DFT results

YCo₉Si₂ [No. 141], Zn_Si, 1 out of 4 by r2SCAN -> DOS within ~0.4 eV of E_F 0.934 states/eV per atom, spin polarisation near the Fermi level -57.22 %, total magnetization of the cell 25.85 μ_B, largest local spin magnetic moment μ_spin 1.749 μ_B